| crystal | space group | system | theory | remark | result |
|---|---|---|---|---|---|
| Si-centred dangling bond with mixed Si₂Ge back-bonding near SiO2 on Si-strained Si0.5Ge0.5(001) | - | 0.8 Å into the Si0.5Ge0.5 from interface 2, total charge 0, reaction: Si• + HF → Si-F + H | r2SCAN+rVV10 | one path at one site in one model; the released atom ends up bonded, not free; not checked against measurements | forward barrier 1.22 eV; reverse barrier 2.08 eV; reaction energy (final less initial state) -0.86 eV |
| zinc-blende InAs | F-43m | B on As's site, with the pure elements as reservoirs | r2SCAN+rVV10 with HSE06 band edges | not checked against measurements | formation energy with Fermi level in mid gap 3.56 eV; most stable charge with Fermi level in mid gap -1 e |
| elementary step cyclo[C(C)CHCHC(CC)CHCH]* + O* -> cyclo[C(C)CCHC(CC)CHCH]* + OH* on the Ru(0001) surface | - | - | optB88-vdW//rev-vdW-DF2 | not checked against measurements | reaction energy (each species adsorbed separately) 1.19 eV |
| gas-phase abstraction TaH3Cp2 + H → TaH2Cp2 + H2 | - | - | transition-state theory with Eckart tunneling on PW6B95-D3(BJ)//ωB97X-D3(BJ) | not checked against measurements; strong spin-orbit coupling is left out | log10 of the rate constant in cm³ molecule⁻¹ s⁻¹ (100 °C, high-pressure limit) -9.8; log10 of the rate constant in cm³ molecule⁻¹ s⁻¹ (200 °C, high-pressure limit) -9.8; log10 of the rate constant in cm³ molecule⁻¹ s⁻¹ (300 °C, high-pressure limit) -9.8; log10 of the rate constant in cm³ molecule⁻¹ s⁻¹ (400 °C, high-pressure limit) -9.8 |
| wurtzite Al0.75Sc0.25N:O with 6.25% anion-site substitution and 2.08% of cation sites vacant for charge compensation | - | σ = 0, Al35Sc12N45O3 SQS (one configuration), homogeneous P reversal, wurtzite → h-BN-like → inverted wurtzite | DFT-PBEsol | the same calculation in r2SCAN+rVV10 missed its lab check; real films switch at far lower fields | intrinsic coercive field from the path's steepest slope (forward) 15.2 MV/cm; intrinsic coercive field from the path's steepest slope (backward) 13.5 MV/cm |
| gaseous P(SH)2⁺ | - | singlet, cation of: bis(sulfanyl)phosphorus | ωB97X-D3(BJ) | - | P-S distance (center to ligand) 2.000 Å; S-P-S angle 100 degrees |
| isolated Ir adatom on Ir(111) with in-surface Co at a concentration of 1/4 ML | - | - | DFT-PBEsol | the added element's arrangement is assumed | distance to the nearest Co atom (at its lowest site) 2.30 Å; height above the clean surface's outermost atom (at its lowest site) 1.55 Å; Bader charge (at its lowest site) -0.14 e; magnitude of its Hirshfeld spin moment (at its lowest site) 0.69 μB |
| monoclinic ZrO2 | P21/c | Tc on Zr's site, in its lowest form at each charge | DFT-r2SCAN | not checked against measurements | relaxation volume (charge +1, Fermi level at the valence band top) -6.9 Å³; relaxation volume (charge +1, Fermi level at the conduction band bottom) -6.7 Å³ |